When a substitutional Ni impurity at the Mg site in Mg₂HgTe₃ (space group Cc, No. 9) (crystallographic site 4a located at 0, 0.08, 0) is calculated with r²SCAN+rVV10 with HSE06 band edges, the full width at half maximum of the emission band at 300 K for hole capture at charge -1 is 0.24 eV.
When Al vacancy in Ga2AlN3 (space group Imm2) (in the growth that favours it most) is calculated with r²SCAN with HSE06 band edges, the formation energy at the VBM for charge state +3 is 4.42 eV, the formation energy at the VBM for charge state +2 is 5.37 eV, the formation energy at the VBM for charge state 0 is 7.06 eV, the formation energy at the VBM for charge state -1 is 8.91 eV, the formation energy at the VBM for charge state -2 is 11.10 eV and the formation energy at the VBM for charge state -3 is 14.07 eV.
We ran r²SCAN+rVV10 with HSE06 band edges on a substitutional Al impurity at the Sn site in Cs₂CdSn₃Se₈ (space group P2₁2₁2₁, No. 19) (Wyckoff position 4a at (0.23, 0.43, 0.98), chemical potentials most favourable to the defect) (remark: further charges may be stable) and found that its formation energy at the VBM for charge state +1 is 0.94 eV, its formation energy at the VBM for charge state 0 is 0.76 eV and its formation energy at the VBM for charge state -1 is 1.51 eV.
We ran r²SCAN on the (0001) surface of WCoP2 (space group P63/mmc) (ending in half a plane of Co over P) and found that its workfunction is 4.20 eV.
We ran r²SCAN+rVV10 on the PdNF(110) surface (space group P-1, No. 2) (outermost layer PdNF, subsurface PdNF) and found that its workfunction is 5.26 eV.
We ran r²SCAN+rVV10 on the (122) surface of ZnBeTe2 (space group Pmn21) (ending in Te over Zn2Be2Te2, from the bulk band edges) and found that its ionization potential (IP) is 5.27 eV.
When a random alloy of Y0.967Ni0.033N (space group Fm-3m) is calculated with r²SCAN, the enthalpy of mixing is 29.1 meV atom⁻¹, the solid-solution interaction parameter W is 1.808 eV per shared site, the net magnetic spin moment μ_spin is 0.03 μB per atom, the mass per unit volume is 5.82 g/cm3 and the (V − V_Vegard)/V_Vegard is 0.8 %.
We ran PBE0 on the Ga–Hf complex (Ga_Zr–Hf_Zr) in monoclinic zirconia and found that its binding energy Eb for Ga_Zr[0] + Hf_Zr[0] -> (Ga_Zr–Hf_Zr)[0] (isolated defects minus complex) is 0.01 eV and its binding energy Eb for Ga_Zr[1-] + Hf_Zr[0] -> (Ga_Zr–Hf_Zr)[1-] (isolated defects minus complex) is 0.01 eV.
We ran HSE06 on the Hf–vacancy complex (Hf_Si–v_O) in α-quartz silica (space group P3₂21, No. 154) (remark: shallow levels aren't counted) and found that its min. stable charge state is -1 e.
We ran r²SCAN with HSE06 band edges on interstitial H in LiNbO3-type MgTiO3 (space group R3c) (in the growth that favours it most) and found that its formation energy at the VBM for charge state +1 is -2.16 eV, its formation energy at the VBM for charge state 0 is 2.05 eV and its formation energy at the VBM for charge state -1 is 6.69 eV.
When the Pr₉Ga₄(100) surface (space group I4/m, No. 87) (outermost layer Pr, subsurface Pr and PrGa and, on the other side, outermost layer Pr, subsurface PrGa) is calculated with r²SCAN, the mean surface excess energy per unit area is 0.95 J/m2 and the mean direction-averaged surface stress (tensile positive) is 0.9 N/m.
We ran HSE06 on the C₅H₆O₆U(011) surface (space group P2₁/c, No. 14) (outermost layer O, subsurface half a plane of O and H, from the bulk band edges) and found that its conduction band minimum below the vacuum level is 4.12 eV.
We ran r²SCAN+rVV10 with HSE06 band edges on a substitutional Si impurity at the N site in C₁₇H₁₆N₂ (space group P-1, No. 2) (2i site at (0.17, 0.87, 0.19), in equilibrium with the host's decomposition products) and found that its energy of defect formation with the Fermi level at the gap centre is 4.62 eV.
We ran r²SCAN on the Sn₂TaNbS₄(10-11) surface (space group P-6m2, No. 187) (outermost layer Nb, subsurface Sn and S) and found that its workfunction is 3.87 eV.
When a random alloy of YNiSb0.257Bi0.743 (space group F-43m) is calculated with r²SCAN, the avg. NN spacing (Ni–Sb) is 2.73 angstrom and the avg. NN spacing (Ni–Bi) is 2.80 angstrom.
When the SrCa₂V₂O₈(01-15) surface (space group R-3, No. 148) (outermost layer O, subsurface O and O) is calculated with r²SCAN, the energy of filled surface states above the top of the valence band is 0.39 eV and the mean in-plane tensile surface stress is 1.0 N/m.
We ran r²SCAN+rVV10 on a neutral Ba vacancy in Ba3SiI2 (space group Fddd) (site 32h at 0.11 0.36 0.22, Ba-rich) and found that its unrelaxed defect formation energy is 3.03 eV and its total magnetic moment change ΔM is 0.0 μ_B.
When the (101) surface of Li2EuGeS4 (space group I-42m) (ending in half a plane of Eu over S) is calculated with r²SCAN, the γ_surf is 0.61 J/m2.
We ran r²SCAN on the (001) facet of germanium (Ge) (space group P4₃2₁2, No. 96) (outermost layer half a plane of Ge, subsurface Ge, Ge, Ge and Ge) and found that its energy of filled surface states above the top of the valence band is 0.14 eV and its mean in-plane tensile surface stress is 0.2 N/m.
We ran r²SCAN on the Ba₁₀Cu₅O₁₇(010) surface (space group P-1, No. 2) (outermost layer Cu, subsurface BaO and, on the other side, outermost layer BaO, subsurface O) and found that its mean surface excess energy per unit area is 0.77 J/m2 and its mean direction-averaged surface stress (tensile positive) is 0.6 N/m.
When a substitutional Pr impurity at the Hg site in beta-mercury sulfide is calculated with HSE06 (remark: 4f levels left out), the (1+/0) thermodynamic transition level above the valence band edge is 0.39 eV and the (1+/0) thermodynamic transition level below the conduction band edge is 0.00 eV.
We ran HSE06 on the P–H complex (P_C–Hᵢ) in diamond (carbon) (remark: P_C–H_i(+2) is lower with its parts further apart) and found that its (2+/1+) thermodynamic transition level above the valence band edge is 0.56 eV and its (2+/1+) thermodynamic transition level below the conduction band edge is 4.75 eV.
When the Fe₂MoAl(100) surface (space group Fm-3m, No. 225) (outermost layer half a plane of Fe, subsurface MoAl) is calculated with r²SCAN, the workfunction is 4.15 eV.
When the Hf self-interstitial in barium hexafluorohafnate (BaHfF₆) (space group Cmme, No. 67) is calculated with HSE06, the (4+/3+) thermodynamic transition level above the valence band edge is 5.67 eV, the (4+/3+) thermodynamic transition level below the conduction band edge is 3.86 eV, the (3+/2+) thermodynamic transition level above the valence band edge is 6.61 eV, the (3+/2+) thermodynamic transition level below the conduction band edge is 2.92 eV, the (2+/1+) thermodynamic transition level above the valence band edge is 7.26 eV and the (2+/1+) thermodynamic transition level below the conduction band edge is 2.27 eV.
When ThS₃ (space group P2₁/m, No. 11) is calculated with r²SCAN+rVV10, the formation energy from the elements is -1.74 eV/atom.
When an As-on-Zn antisite defect in leiteite (zinc metaarsenite) is calculated with r²SCAN+rVV10 with HSE06 band edges (remark: further charges may be stable), the no. of unpaired electrons for defect charge +1 is 0.00, the no. of unpaired electrons for defect charge 0 is 1 and the no. of unpaired electrons for defect charge -1 is 0.00.
We ran r²SCAN on Mg migration by the interstitial mechanism in Y3Al5O12 (space group Ia-3d) (garnet, charge +2) and found that its ΔEm for 3D migration is 0.94 eV.
When the Ta₆MoPt(114) surface (space group I4/mmm, No. 139) (outermost layer Ta₆MoPt, subsurface Ta₆MoPt) is calculated with r²SCAN, the Δz of surface Mo (positive away from the slab center) is -0.15 angstrom and the Δz of surface Pt (positive away from the slab center) is -0.18 angstrom.
We ran r²SCAN on the cubic barium fluoride(110) surface (outermost layer BaF₂, subsurface BaF₂, from the bulk band edges) and found that its conduction band minimum below the vacuum level is -0.32 eV.
We ran r²SCAN with HSE06 band edges on a substitutional Mn impurity at the W site in YWN₃ (space group P2₁/m, No. 11) (remark: further charges may be stable) and found that its luminescence band width at 300 K for capture of an electron by the defect with charge 0 is 0.56 eV.
When a substitutional Sb impurity at the Ge site in Cu₂CdGeSe₂S₂ (space group C2, No. 5) is calculated with r²SCAN with HSE06 band edges, the full width at half maximum of the emission band at 300 K for hole capture at charge 0 is 0.26 eV.
We ran r²SCAN with HSE06 band edges on Tb vacancy in TbErAg2Se4 (space group Cmm2) (in the growth that favours it most) (remark: further charges may be stable) and found that its energy of defect formation with the Fermi level at the gap centre is 0.07 eV.